Computed values

Q: What does HSE06 give for the (Y_{Zr}–Si_{Zr}) defect complex in m-zirconium(IV) oxide (charge 0, spin 1/2, about C1 symmetry, nucleus: Zr with 7 O at 2.03 to 2.28 Å, 4.24 Å from the atom with the most spin) (remark: a lower, rearranged state exists; the isotropic part lacks core polarization)?
A: The Zr-91 spin-dipolar hyperfine constant A_dip (A∥ = A_iso + 2A_dip) is -5.84 MHz.

Q: What does DD-PBE0 on HSE06 geometries give for the (W_{Hf}–Al_{Hf}) defect complex in hafnium zirconate (Pc, #7) (polar orthorhombic phase, Hf and Zr in alternate (001) planes, charge 0, spin 1/2, about C1 symmetry, nucleus: Zr with 7 O at 2.06 to 2.27 Å, 3.39 Å from the atom with the most spin) (remark: hardly checked against measurements for such a metal; the isotropic part lacks core polarization)?
A: The Zr-91 spin-dipolar hyperfine constant A_dip (A∥ = A_iso + 2A_dip) is -0.76 MHz.